Relaxed structures from a DFT study of these cases:
- a 2-atom Zn cluster on θ-TaN(0001), with a full layer of NH in the places of the next N
- a single Zn adatom on θ-TaN(0001), with a full layer of NH in the places of the next N
- a 3-atom Zn cluster on θ-TaN(0001), with a full layer of NH in the places of the next N
- a 4-atom Zn cluster on θ-TaN(0001), with a full layer of NH in the places of the next N
- a 5-atom Zn cluster on θ-TaN(0001), with a full layer of NH in the places of the next N
- a 6-atom Zn cluster on θ-TaN(0001), with a full layer of NH in the places of the next N

They can include metastable forms and reference structures, such as a clean host or a free molecule. Learned potentials proposed many of the starting structures, and made any amorphous part.

A slab (H12N48Ta48Zn5), relaxed in PBEsol with the first 36 atoms held:
113
Lattice="10.1499 0 0 -5.0749 8.79 0 0 0 29.4" pbc="T T F"
Ta 0 0 2
Ta 5.075 0 2
Ta 2.537 1.465 2
Ta 7.612 1.465 2
Ta 0 2.93 2
Ta 5.075 2.93 2
Ta -2.538 4.395 2
Ta 2.537 4.395 2
Ta 0 5.86 2
Ta 5.075 5.86 2
Ta -2.538 7.325 2
Ta 2.537 7.325 2
N 3.383 0 3.44
N 8.458 0 3.44
N 0.846 1.465 3.44
N 5.921 1.465 3.44
N -1.692 2.93 3.44
N 3.383 2.93 3.44
N 0.846 4.395 3.44
N 5.921 4.395 3.44
N -1.692 5.86 3.44
N 3.383 5.86 3.44
N -4.229 7.325 3.44
N 0.846 7.325 3.44
Ta 0 0 4.88
Ta 5.075 0 4.88
Ta 2.537 1.465 4.88
Ta 7.612 1.465 4.88
Ta 0 2.93 4.88
Ta 5.075 2.93 4.88
Ta -2.538 4.395 4.88
Ta 2.537 4.395 4.88
Ta 0 5.86 4.88
Ta 5.075 5.86 4.88
Ta -2.538 7.325 4.88
Ta 2.537 7.325 4.88
N 8.457 0 6.307
N 0.846 1.466 6.307
N 5.92 1.464 6.307
N -1.693 2.932 6.309
N 3.382 2.93 6.307
N 0.847 4.395 6.307
N 5.921 4.396 6.308
N -1.693 5.86 6.308
N 3.385 5.86 6.309
N -4.229 7.324 6.307
N 0.846 7.326 6.307
N -1.693 8.789 6.309
Ta -0.001 0 7.752
Ta 2.535 1.463 7.757
Ta 7.61 1.467 7.757
Ta -0.001 2.933 7.757
Ta 5.074 2.929 7.756
Ta -2.539 4.397 7.761
Ta 2.54 4.394 7.757
Ta 0 5.86 7.755
Ta 5.078 5.859 7.761
Ta -2.539 7.322 7.76
Ta 2.54 7.326 7.757
Ta -0.002 8.787 7.757
N 8.457 0.005 9.153
N 0.842 1.467 9.152
N 5.916 1.462 9.156
N -1.697 2.939 9.163
N 3.383 2.925 9.157
N 0.851 4.397 9.155
N 5.92 4.392 9.164
N -1.689 5.858 9.161
N 3.394 5.861 9.164
N 0.85 7.323 9.155
N 5.919 7.326 9.158
N -1.698 8.781 9.162
Ta 10.144 0.006 10.59
Ta 2.532 1.458 10.616
Ta 7.608 1.471 10.616
Ta -0.003 2.936 10.613
Ta 5.072 2.923 10.598
Ta -2.533 4.387 10.632
Ta 2.546 4.395 10.615
Ta 0.008 5.858 10.596
Ta 5.067 5.861 10.632
Ta -2.536 7.33 10.629
Ta 2.544 7.326 10.614
Ta -0.006 8.783 10.614
N 8.465 0.005 11.838
N 0.839 1.463 11.838
N 5.917 1.465 11.84
N 3.384 2.928 11.841
N 0.846 4.4 11.839
N 0.847 7.324 11.839
N 3.388 0.009 11.852
N -1.684 2.92 11.853
N 5.918 4.393 11.918
N -1.679 5.863 11.906
N 3.373 5.862 11.853
N -4.236 7.343 11.905
H 5.646 3.926 12.796
H -1.166 5.87 12.803
H -4.499 7.823 12.789
H 8.498 0.025 12.863
H 5.924 1.438 12.861
H 0.81 1.457 12.863
H -1.667 2.928 12.877
H 3.357 2.912 12.862
H 0.853 4.392 12.861
H 3.381 5.877 12.876
H 0.871 7.335 12.861
H -1.699 8.781 12.878
Zn 6.753 5.879 13.166
Zn -2.332 7.173 15.181
Zn 5.384 8.19 15.369
Zn 5.922 5.645 15.551
Zn -1.844 4.658 15.756

A slab (H12N48Ta48Zn5), relaxed in PBEsol with the first 36 atoms held:
113
Lattice="10.1499 0 0 -5.0749 8.79 0 0 0 29.4" pbc="T T F"
Ta 0 0 2
Ta 5.075 0 2
Ta 2.537 1.465 2
Ta 7.612 1.465 2
Ta 0 2.93 2
Ta 5.075 2.93 2
Ta -2.538 4.395 2
Ta 2.537 4.395 2
Ta 0 5.86 2
Ta 5.075 5.86 2
Ta -2.538 7.325 2
Ta 2.537 7.325 2
N 3.383 0 3.44
N 8.458 0 3.44
N 0.846 1.465 3.44
N 5.921 1.465 3.44
N -1.692 2.93 3.44
N 3.383 2.93 3.44
N 0.846 4.395 3.44
N 5.921 4.395 3.44
N -1.692 5.86 3.44
N 3.383 5.86 3.44
N -4.229 7.325 3.44
N 0.846 7.325 3.44
Ta 0 0 4.88
Ta 5.075 0 4.88
Ta 2.537 1.465 4.88
Ta 7.612 1.465 4.88
Ta 0 2.93 4.88
Ta 5.075 2.93 4.88
Ta -2.538 4.395 4.88
Ta 2.537 4.395 4.88
Ta 0 5.86 4.88
Ta 5.075 5.86 4.88
Ta -2.538 7.325 4.88
Ta 2.537 7.325 4.88
N 3.383 0 6.308
N 8.458 0 6.308
N 0.845 1.466 6.308
N 5.92 1.464 6.308
N -1.692 2.931 6.308
N 3.383 2.93 6.308
N 0.846 4.395 6.308
N 5.921 4.395 6.308
N -1.692 5.86 6.308
N 3.384 5.86 6.308
N -4.229 7.325 6.308
N 0.845 7.325 6.308
Ta 0 0 7.757
Ta 5.074 -0.001 7.758
Ta 2.537 1.465 7.758
Ta 7.612 1.465 7.757
Ta -0.001 2.931 7.758
Ta 5.075 2.93 7.758
Ta -2.538 4.395 7.759
Ta 2.538 4.395 7.758
Ta 0 5.86 7.758
Ta 5.076 5.86 7.758
Ta -2.538 7.325 7.758
Ta 2.537 7.325 7.758
N 3.382 0 9.157
N 8.457 -0.001 9.156
N 0.845 1.468 9.157
N 5.919 1.463 9.157
N -1.692 2.93 9.156
N 3.383 2.929 9.157
N 0.847 4.395 9.155
N 5.92 4.395 9.156
N -1.692 5.86 9.156
N 3.386 5.861 9.157
N -4.23 7.326 9.155
N 0.846 7.324 9.157
Ta -0.002 0.004 10.611
Ta 2.534 1.465 10.614
Ta 7.61 1.465 10.611
Ta -0.001 2.935 10.617
Ta 5.076 2.928 10.611
Ta -2.537 4.395 10.62
Ta 2.542 4.396 10.612
Ta 0.001 5.859 10.613
Ta 5.08 5.862 10.617
Ta -2.539 7.325 10.613
Ta 2.539 7.323 10.614
Ta -0.003 8.786 10.616
N 3.383 0.004 11.843
N 8.457 0.003 11.84
N 0.845 1.465 11.843
N 5.919 1.463 11.841
N 3.386 2.931 11.84
N 8.454 2.923 11.844
N 0.855 4.398 11.842
N 5.917 4.389 11.844
N -1.689 5.865 11.843
N 3.383 5.86 11.843
N -4.231 7.335 11.842
N 0.849 7.328 11.843
H 3.369 0.003 12.87
H 8.468 0 12.861
H 0.843 1.462 12.87
H 5.92 1.465 12.861
H 3.376 2.937 12.862
H 8.446 2.868 12.874
H 0.904 4.42 12.872
H 5.87 4.355 12.874
H -1.666 5.905 12.876
H 3.384 5.857 12.87
H 0.857 7.316 12.87
H -4.237 7.39 12.872
Zn -2.531 4.427 14.7
Zn -0.189 3.126 14.804
Zn -0.052 5.778 14.802
Zn 5.339 5.827 14.799
Zn -2.562 7.23 14.797

A slab (H12N48Ta48Zn5), relaxed in PBEsol with the first 36 atoms held:
113
Lattice="10.1499 0 0 -5.0749 8.79 0 0 0 29.4" pbc="T T F"
Ta 0 0 2
Ta 5.075 0 2
Ta 2.537 1.465 2
Ta 7.612 1.465 2
Ta 0 2.93 2
Ta 5.075 2.93 2
Ta -2.538 4.395 2
Ta 2.537 4.395 2
Ta 0 5.86 2
Ta 5.075 5.86 2
Ta -2.538 7.325 2
Ta 2.537 7.325 2
N 3.383 0 3.44
N 8.458 0 3.44
N 0.846 1.465 3.44
N 5.921 1.465 3.44
N -1.692 2.93 3.44
N 3.383 2.93 3.44
N 0.846 4.395 3.44
N 5.921 4.395 3.44
N -1.692 5.86 3.44
N 3.383 5.86 3.44
N -4.229 7.325 3.44
N 0.846 7.325 3.44
Ta 0 0 4.88
Ta 5.075 0 4.88
Ta 2.537 1.465 4.88
Ta 7.612 1.465 4.88
Ta 0 2.93 4.88
Ta 5.075 2.93 4.88
Ta -2.538 4.395 4.88
Ta 2.537 4.395 4.88
Ta 0 5.86 4.88
Ta 5.075 5.86 4.88
Ta -2.538 7.325 4.88
Ta 2.537 7.325 4.88
N 3.383 0 6.308
N 8.458 0 6.308
N 0.846 1.465 6.308
N 5.92 1.465 6.308
N -1.692 2.93 6.308
N 3.383 2.93 6.308
N 0.846 4.395 6.308
N 5.921 4.395 6.308
N -1.692 5.86 6.308
N 3.383 5.86 6.308
N -4.23 7.325 6.308
N 0.846 7.325 6.308
Ta 0 0 7.758
Ta 5.075 0 7.758
Ta 2.537 1.465 7.757
Ta 7.612 1.465 7.758
Ta 0 2.93 7.758
Ta 5.075 2.93 7.758
Ta -2.538 4.395 7.758
Ta 2.537 4.395 7.758
Ta 0 5.86 7.758
Ta 5.075 5.86 7.758
Ta -2.538 7.325 7.758
Ta 2.537 7.325 7.758
N 3.383 0 9.156
N 8.457 0 9.157
N 0.845 1.464 9.156
N 5.921 1.465 9.156
N -1.692 2.929 9.159
N 3.384 2.93 9.154
N 0.846 4.395 9.156
N 5.922 4.395 9.155
N -1.692 5.86 9.158
N 3.384 5.86 9.154
N -4.23 7.325 9.157
N 0.846 7.326 9.156
Ta 5.073 0.002 10.615
Ta 2.535 1.464 10.612
Ta 7.611 1.466 10.615
Ta 0.002 2.929 10.615
Ta 5.075 2.932 10.613
Ta -2.536 4.395 10.614
Ta 2.536 4.395 10.612
Ta 0.002 5.861 10.615
Ta 5.076 5.858 10.615
Ta -2.539 7.324 10.613
Ta 2.536 7.325 10.613
Ta 5.073 8.788 10.615
N 3.381 -0.001 11.842
N 0.842 1.464 11.843
N 5.92 1.465 11.842
N -1.692 2.93 11.842
N 3.381 2.929 11.839
N 0.842 4.395 11.844
N 5.924 4.394 11.844
N -1.692 5.86 11.842
N 3.381 5.859 11.839
N -4.228 7.327 11.843
N 0.842 7.326 11.842
N 3.381 8.789 11.843
H 0.848 1.456 12.87
H 5.915 1.457 12.87
H 3.387 2.917 12.872
H 8.449 2.923 12.863
H 0.831 4.396 12.871
H 5.94 4.392 12.874
H -1.7 5.867 12.862
H 3.383 5.87 12.872
H -4.223 7.344 12.871
H 0.847 7.338 12.87
H -1.701 8.786 12.868
H 3.376 8.777 12.869
Zn 2.568 1.632 14.822
Zn 4.961 2.891 14.82
Zn 2.595 4.347 14.759
Zn 4.95 5.84 14.808
Zn 2.547 7.051 14.847

A slab (H12N48Ta48Zn5), relaxed in PBEsol with the first 36 atoms held:
113
Lattice="10.1499 0 0 -5.0749 8.79 0 0 0 29.4" pbc="T T F"
Ta 0 0 2
Ta 5.075 0 2
Ta 2.537 1.465 2
Ta 7.612 1.465 2
Ta 0 2.93 2
Ta 5.075 2.93 2
Ta -2.538 4.395 2
Ta 2.537 4.395 2
Ta 0 5.86 2
Ta 5.075 5.86 2
Ta -2.538 7.325 2
Ta 2.537 7.325 2
N 3.383 0 3.44
N 8.458 0 3.44
N 0.846 1.465 3.44
N 5.921 1.465 3.44
N -1.692 2.93 3.44
N 3.383 2.93 3.44
N 0.846 4.395 3.44
N 5.921 4.395 3.44
N -1.692 5.86 3.44
N 3.383 5.86 3.44
N -4.229 7.325 3.44
N 0.846 7.325 3.44
Ta 0 0 4.88
Ta 5.075 0 4.88
Ta 2.537 1.465 4.88
Ta 7.612 1.465 4.88
Ta 0 2.93 4.88
Ta 5.075 2.93 4.88
Ta -2.538 4.395 4.88
Ta 2.537 4.395 4.88
Ta 0 5.86 4.88
Ta 5.075 5.86 4.88
Ta -2.538 7.325 4.88
Ta 2.537 7.325 4.88
N 8.457 0 6.308
N 0.846 1.466 6.308
N 5.92 1.464 6.308
N -1.693 2.932 6.31
N 3.383 2.93 6.308
N 0.846 4.395 6.308
N 5.921 4.396 6.31
N -1.693 5.86 6.31
N 3.385 5.86 6.31
N -4.229 7.324 6.31
N 0.846 7.325 6.308
N -1.693 8.788 6.31
Ta 0 0 7.755
Ta 2.536 1.463 7.757
Ta 7.61 1.467 7.757
Ta -0.001 2.932 7.757
Ta 5.075 2.93 7.755
Ta -2.539 4.397 7.763
Ta 2.539 4.394 7.757
Ta 0 5.86 7.755
Ta 5.077 5.86 7.763
Ta -2.539 7.323 7.763
Ta 2.539 7.326 7.757
Ta -0.001 8.788 7.757
N 8.461 0.005 9.157
N 0.84 1.466 9.157
N 5.914 1.465 9.157
N -1.699 2.942 9.166
N 3.386 2.925 9.157
N 0.849 4.4 9.157
N 5.919 4.393 9.167
N -1.689 5.86 9.167
N 3.397 5.86 9.166
N -4.231 7.328 9.167
N 0.849 7.32 9.157
N -1.699 8.778 9.166
Ta -0.005 0.009 10.598
Ta 2.534 1.46 10.615
Ta 7.609 1.471 10.615
Ta -0.003 2.936 10.616
Ta 5.07 2.921 10.598
Ta -2.528 4.378 10.633
Ta 2.544 4.395 10.615
Ta 0.01 5.86 10.598
Ta 5.055 5.86 10.633
Ta -2.528 7.342 10.633
Ta 2.544 7.326 10.615
Ta -0.003 8.784 10.616
N 8.458 0.002 11.847
N 0.844 1.466 11.847
N 5.92 1.464 11.847
N 3.383 2.929 11.847
N 0.848 4.396 11.847
N 0.847 7.324 11.847
N 3.392 0.015 11.859
N -1.683 2.915 11.859
N 5.915 4.385 11.94
N -1.68 5.861 11.941
N 3.365 5.86 11.859
N -4.235 7.335 11.941
H 5.604 3.846 12.762
H -1.058 5.86 12.762
H -4.547 7.874 12.762
H 3.394 0.019 12.885
H 8.429 0.023 12.867
H 5.912 1.427 12.867
H 0.837 1.5 12.868
H 3.354 2.904 12.867
H 8.47 2.907 12.885
H 0.88 4.381 12.867
H 3.358 5.858 12.885
H 0.88 7.335 12.868
Zn -3.384 5.86 13.024
Zn -2.581 4.491 15.096
Zn 5.196 5.84 15.107
Zn -2.601 7.221 15.108
Zn 6.775 5.843 17.119

A slab (H12N48Ta48Zn5, net moment 1.1 μB), relaxed in r2SCAN+rVV10 with the first 36 atoms held:
113
Lattice="10.1499 0 0 -5.0749 8.79 0 0 0 29.4" pbc="T T F"
Ta 0 0 2
Ta 5.075 0 2
Ta 2.537 1.465 2
Ta 7.612 1.465 2
Ta 0 2.93 2
Ta 5.075 2.93 2
Ta -2.538 4.395 2
Ta 2.537 4.395 2
Ta 0 5.86 2
Ta 5.075 5.86 2
Ta -2.538 7.325 2
Ta 2.537 7.325 2
N 3.383 0 3.44
N 8.458 0 3.44
N 0.846 1.465 3.44
N 5.921 1.465 3.44
N -1.692 2.93 3.44
N 3.383 2.93 3.44
N 0.846 4.395 3.44
N 5.921 4.395 3.44
N -1.692 5.86 3.44
N 3.383 5.86 3.44
N -4.229 7.325 3.44
N 0.846 7.325 3.44
Ta 0 0 4.88
Ta 5.075 0 4.88
Ta 2.537 1.465 4.88
Ta 7.612 1.465 4.88
Ta 0 2.93 4.88
Ta 5.075 2.93 4.88
Ta -2.538 4.395 4.88
Ta 2.537 4.395 4.88
Ta 0 5.86 4.88
Ta 5.075 5.86 4.88
Ta -2.538 7.325 4.88
Ta 2.537 7.325 4.88
N 3.383 0 6.314
N 8.458 0 6.315
N 0.845 1.466 6.314
N 5.92 1.465 6.314
N -1.692 2.931 6.314
N 3.383 2.93 6.315
N 0.845 4.395 6.314
N 5.921 4.395 6.314
N -1.692 5.86 6.316
N 3.384 5.86 6.314
N -4.229 7.325 6.314
N 0.846 7.324 6.314
Ta 0 0.001 7.768
Ta 2.537 1.465 7.769
Ta 7.612 1.466 7.768
Ta -0.001 2.931 7.771
Ta 5.075 2.93 7.768
Ta -2.538 4.395 7.771
Ta 2.537 4.395 7.769
Ta -0.001 5.86 7.77
Ta 5.076 5.86 7.77
Ta -2.538 7.324 7.769
Ta 2.538 7.324 7.769
Ta -0.001 8.789 7.77
N 3.388 0 9.172
N 8.458 -0.001 9.17
N 0.842 1.473 9.174
N 5.917 1.458 9.173
N -1.686 2.93 9.174
N 3.382 2.929 9.17
N 0.844 4.389 9.173
N 5.918 4.399 9.173
N -1.692 5.86 9.172
N 3.391 5.86 9.173
N 0.843 7.329 9.173
N 5.917 7.321 9.171
Ta 10.132 0.005 10.633
Ta 2.543 1.48 10.637
Ta 7.617 1.451 10.632
Ta 5.061 2.927 10.633
Ta -2.53 4.409 10.645
Ta 2.55 4.382 10.634
Ta -0.014 5.859 10.638
Ta 5.08 5.862 10.645
Ta -2.532 7.313 10.637
Ta 2.547 7.337 10.637
Ta -0.003 8.786 10.642
Ta -0.001 2.934 10.65
N 3.37 0.004 11.866
N 8.457 0.002 11.864
N 0.855 1.449 11.869
N 5.927 1.476 11.863
N 3.386 2.93 11.864
N 8.439 2.923 11.867
N 0.862 4.411 11.867
N 5.923 4.378 11.866
N -1.689 5.866 11.868
N 3.37 5.86 11.866
N -4.225 7.346 11.864
N 0.855 7.315 11.866
H 3.348 0.025 12.882
H 8.464 0.009 12.876
H 0.884 1.389 12.884
H 5.936 1.494 12.876
H 3.374 2.934 12.877
H 8.39 2.853 12.883
H 5.875 4.312 12.883
H 0.937 4.455 12.882
H -1.661 5.919 12.884
H 3.338 5.86 12.881
H 0.88 7.305 12.882
H -4.239 7.431 12.88
Zn -0.216 3.144 14.836
Zn -2.545 4.468 14.761
Zn -0.079 5.795 14.907
Zn 5.321 5.859 14.869
Zn -2.613 7.311 14.863

A slab (H12N48Ta48Zn5), relaxed in RPBE with the first 36 atoms held:
113
Lattice="10.1499 0 0 -5.0749 8.79 0 0 0 29.4" pbc="T T F"
Ta 0 0 2
Ta 5.075 0 2
Ta 2.537 1.465 2
Ta 7.612 1.465 2
Ta 0 2.93 2
Ta 5.075 2.93 2
Ta -2.538 4.395 2
Ta 2.537 4.395 2
Ta 0 5.86 2
Ta 5.075 5.86 2
Ta -2.538 7.325 2
Ta 2.537 7.325 2
N 3.383 0 3.44
N 8.458 0 3.44
N 0.846 1.465 3.44
N 5.921 1.465 3.44
N -1.692 2.93 3.44
N 3.383 2.93 3.44
N 0.846 4.395 3.44
N 5.921 4.395 3.44
N -1.692 5.86 3.44
N 3.383 5.86 3.44
N -4.229 7.325 3.44
N 0.846 7.325 3.44
Ta 0 0 4.88
Ta 5.075 0 4.88
Ta 2.537 1.465 4.88
Ta 7.612 1.465 4.88
Ta 0 2.93 4.88
Ta 5.075 2.93 4.88
Ta -2.538 4.395 4.88
Ta 2.537 4.395 4.88
Ta 0 5.86 4.88
Ta 5.075 5.86 4.88
Ta -2.538 7.325 4.88
Ta 2.537 7.325 4.88
N 3.383 0 6.335
N 8.458 0 6.335
N 0.846 1.465 6.335
N 5.92 1.465 6.335
N -1.692 2.93 6.335
N 3.383 2.93 6.335
N 0.846 4.395 6.335
N 5.92 4.395 6.335
N -1.692 5.86 6.335
N 3.383 5.86 6.335
N -4.229 7.325 6.335
N 0.846 7.325 6.335
Ta 0 0 7.814
Ta 5.074 0 7.815
Ta 2.537 1.465 7.814
Ta 7.612 1.465 7.814
Ta 0 2.931 7.814
Ta 5.074 2.93 7.814
Ta -2.538 4.395 7.815
Ta 2.537 4.395 7.814
Ta 0 5.86 7.814
Ta 5.075 5.861 7.814
Ta -2.538 7.325 7.814
Ta 2.537 7.325 7.814
N 3.383 0.001 9.24
N 8.458 0 9.24
N 0.846 1.466 9.24
N 5.92 1.466 9.24
N -1.692 2.93 9.24
N 3.383 2.931 9.24
N 0.846 4.396 9.24
N 5.92 4.396 9.24
N -1.692 5.861 9.24
N 3.383 5.861 9.24
N -4.229 7.326 9.24
N 0.846 7.326 9.24
Ta 0 0.001 10.725
Ta 5.074 0.001 10.726
Ta 2.537 1.466 10.725
Ta 7.612 1.466 10.725
Ta 0 2.931 10.726
Ta 5.074 2.931 10.725
Ta -2.538 4.396 10.726
Ta 2.537 4.396 10.725
Ta 0 5.861 10.726
Ta 5.075 5.861 10.726
Ta -2.538 7.326 10.726
Ta 2.537 7.326 10.725
N 3.382 0.001 11.984
N 8.458 0.001 11.983
N 0.846 1.466 11.981
N 5.92 1.466 11.983
N -1.692 2.931 11.984
N 3.383 2.931 11.983
N 0.846 4.396 11.983
N 5.92 4.395 11.984
N -1.692 5.861 11.984
N 3.383 5.86 11.982
N -4.23 7.326 11.983
N 0.846 7.325 11.983
H 3.379 0.002 13.001
H 8.461 0.002 13.002
H 0.851 1.467 12.998
H 5.92 1.467 13.001
H 3.384 2.932 13.001
H 8.457 2.923 13.001
H 0.847 4.395 13.001
H 5.918 4.389 13.001
H -1.689 5.868 13.002
H 3.381 5.859 13
H -4.229 7.33 13.001
H 0.849 7.33 13.001
Zn -3.823 8.059 16.444
Zn -0.857 2.868 16.466
Zn -2.334 5.469 16.713
Zn 0.643 5.47 16.977
Zn 4.849 5.471 17.073

A slab (H12N48Ta48Zn5, net moment 2.6 μB), relaxed in r2SCAN+rVV10 with the first 36 atoms held:
113
Lattice="10.1499 0 0 -5.0749 8.79 0 0 0 29.4" pbc="T T F"
Ta 0 0 2
Ta 5.075 0 2
Ta 2.537 1.465 2
Ta 7.612 1.465 2
Ta 0 2.93 2
Ta 5.075 2.93 2
Ta -2.538 4.395 2
Ta 2.537 4.395 2
Ta 0 5.86 2
Ta 5.075 5.86 2
Ta -2.538 7.325 2
Ta 2.537 7.325 2
N 3.383 0 3.44
N 8.458 0 3.44
N 0.846 1.465 3.44
N 5.921 1.465 3.44
N -1.692 2.93 3.44
N 3.383 2.93 3.44
N 0.846 4.395 3.44
N 5.921 4.395 3.44
N -1.692 5.86 3.44
N 3.383 5.86 3.44
N -4.229 7.325 3.44
N 0.846 7.325 3.44
Ta 0 0 4.88
Ta 5.075 0 4.88
Ta 2.537 1.465 4.88
Ta 7.612 1.465 4.88
Ta 0 2.93 4.88
Ta 5.075 2.93 4.88
Ta -2.538 4.395 4.88
Ta 2.537 4.395 4.88
Ta 0 5.86 4.88
Ta 5.075 5.86 4.88
Ta -2.538 7.325 4.88
Ta 2.537 7.325 4.88
N 8.458 0 6.314
N 0.846 1.466 6.314
N 5.92 1.464 6.314
N -1.693 2.931 6.317
N 3.383 2.93 6.314
N 0.846 4.395 6.314
N 5.921 4.396 6.315
N -1.693 5.86 6.315
N 3.385 5.86 6.317
N -4.229 7.324 6.315
N 0.846 7.325 6.314
N -1.693 8.789 6.317
Ta 0 0 7.767
Ta 2.536 1.463 7.768
Ta 7.611 1.467 7.768
Ta -0.001 2.932 7.768
Ta 5.075 2.93 7.767
Ta -2.54 4.399 7.773
Ta 2.54 4.395 7.768
Ta -0.001 5.86 7.767
Ta 5.079 5.86 7.773
Ta -2.54 7.321 7.773
Ta 2.54 7.325 7.768
Ta -0.001 8.788 7.768
N 8.463 0.006 9.174
N 0.839 1.464 9.175
N 5.914 1.467 9.175
N -1.698 2.941 9.18
N 3.389 2.924 9.174
N 0.847 4.402 9.175
N 5.919 4.393 9.182
N -1.69 5.86 9.181
N 3.395 5.86 9.18
N -4.231 7.327 9.182
N 0.848 7.318 9.175
N -1.698 8.779 9.18
Ta -0.004 0.005 10.622
Ta 2.54 1.447 10.638
Ta 7.615 1.484 10.638
Ta -0.017 2.938 10.638
Ta 5.072 2.925 10.622
Ta 2.552 4.407 10.638
Ta 0.006 5.86 10.622
Ta 2.552 7.313 10.638
Ta -0.017 8.782 10.638
Ta -2.53 4.383 10.659
Ta 5.06 5.86 10.658
Ta -2.53 7.337 10.659
N 3.39 0.013 11.883
N 8.447 0.005 11.868
N 0.848 1.476 11.868
N 5.923 1.454 11.868
N -1.685 2.917 11.883
N 3.372 2.925 11.868
N 0.855 4.388 11.868
N 3.366 5.86 11.883
N 0.855 7.332 11.868
N 5.914 4.386 11.973
N -1.682 5.86 11.974
N 5.914 7.334 11.974
H 5.607 3.859 12.79
H -1.075 5.86 12.793
H 5.607 7.861 12.79
H 3.408 0.048 12.898
H 8.404 0.024 12.88
H 5.93 1.411 12.881
H 0.855 1.519 12.881
H 3.329 2.906 12.88
H 8.483 2.882 12.898
H 0.891 4.358 12.881
H 3.329 5.86 12.898
H 0.892 7.362 12.881
Zn -3.383 5.86 13.083
Zn 7.567 4.471 15.134
Zn 5.169 5.856 15.139
Zn -2.585 7.241 15.139
Zn 6.769 5.852 17.092

A slab (H12N48Ta48Zn5, net moment 0.3 μB), relaxed in RPBE with the first 36 atoms held:
113
Lattice="10.1499 0 0 -5.0749 8.79 0 0 0 29.4" pbc="T T F"
Ta 0 0 2
Ta 5.075 0 2
Ta 2.537 1.465 2
Ta 7.612 1.465 2
Ta 0 2.93 2
Ta 5.075 2.93 2
Ta -2.538 4.395 2
Ta 2.537 4.395 2
Ta 0 5.86 2
Ta 5.075 5.86 2
Ta -2.538 7.325 2
Ta 2.537 7.325 2
N 3.383 0 3.44
N 8.458 0 3.44
N 0.846 1.465 3.44
N 5.921 1.465 3.44
N -1.692 2.93 3.44
N 3.383 2.93 3.44
N 0.846 4.395 3.44
N 5.921 4.395 3.44
N -1.692 5.86 3.44
N 3.383 5.86 3.44
N -4.229 7.325 3.44
N 0.846 7.325 3.44
Ta 0 0 4.88
Ta 5.075 0 4.88
Ta 2.537 1.465 4.88
Ta 7.612 1.465 4.88
Ta 0 2.93 4.88
Ta 5.075 2.93 4.88
Ta -2.538 4.395 4.88
Ta 2.537 4.395 4.88
Ta 0 5.86 4.88
Ta 5.075 5.86 4.88
Ta -2.538 7.325 4.88
Ta 2.537 7.325 4.88
N 8.458 0 6.335
N 0.845 1.466 6.335
N 5.92 1.464 6.335
N -1.693 2.932 6.338
N 3.383 2.929 6.335
N 0.846 4.395 6.335
N 5.921 4.396 6.337
N -1.693 5.86 6.337
N 3.385 5.86 6.338
N -4.229 7.324 6.337
N 0.846 7.325 6.335
N -1.693 8.788 6.338
Ta 0 0 7.811
Ta 2.536 1.463 7.812
Ta 7.611 1.467 7.812
Ta -0.001 2.932 7.812
Ta 5.075 2.93 7.811
Ta -2.539 4.398 7.82
Ta 2.54 4.395 7.812
Ta -0.001 5.86 7.811
Ta 5.078 5.86 7.82
Ta -2.539 7.322 7.82
Ta 2.54 7.325 7.812
Ta -0.001 8.788 7.812
N 8.46 0.006 9.238
N 0.839 1.466 9.238
N 5.914 1.464 9.238
N -1.698 2.941 9.249
N 3.385 2.924 9.238
N 0.85 4.4 9.238
N 5.92 4.394 9.25
N -1.69 5.86 9.25
N 3.396 5.86 9.249
N -4.23 7.327 9.25
N 0.85 7.32 9.238
N -1.698 8.779 9.249
Ta -0.004 0.007 10.71
Ta 2.532 1.458 10.723
Ta 7.607 1.472 10.723
Ta -0.003 2.938 10.723
Ta 5.071 2.923 10.71
Ta 2.546 4.394 10.723
Ta 0.008 5.86 10.71
Ta 2.546 7.326 10.723
Ta -0.003 8.782 10.723
Ta -2.532 4.385 10.755
Ta 5.063 5.86 10.755
Ta -2.532 7.335 10.755
N 3.393 0.017 11.993
N 8.456 0.003 11.98
N 0.843 1.469 11.98
N 5.918 1.462 11.98
N -1.682 2.914 11.993
N 3.381 2.926 11.98
N 0.849 4.395 11.98
N 3.365 5.86 11.993
N 0.85 7.325 11.98
N 5.92 4.395 12.088
N -1.692 5.86 12.088
N -4.23 7.325 12.088
H 5.612 3.861 12.905
H -1.075 5.86 12.905
H -4.538 7.859 12.906
H 3.404 0.036 13.011
H 8.429 0.028 12.998
H 5.911 1.426 12.998
H 0.836 1.504 12.998
H -1.671 2.894 13.011
H 3.354 2.902 12.998
H 0.884 4.384 12.998
H 3.342 5.86 13.011
H 0.884 7.337 12.998
Zn -3.384 5.86 13.346
Zn -2.596 4.496 15.75
Zn 5.191 5.86 15.75
Zn -2.597 7.225 15.751
Zn 6.766 5.859 18.174
